Task: estimate the DFT-r2SCAN result for Sc$_{6}$RhCu$_{2}$ (Immm).
Answer: real relative permittivity (n² − k²) at 633 nm -2.5 and imaginary part of the relative permittivity at 633 nm 21

Q: What does r²SCAN+rVV10 shifted to the HSE06 gap give for RbLiPtCl$_{6}$ (P312)?
A: The absorption threshold for vertical transitions at α = 1 μm⁻¹ is 3.55 eV, the computed absorption onset energy minus bandgap is 0.03 eV, the absorption threshold for vertical transitions at α = 10 μm⁻¹ is 3.66 eV, the α at 589 nm (direct transitions only) is 0.00 per μm and the ideal solar cell efficiency for a 0.5 μm thick absorber with direct absorption only is 1.1 %.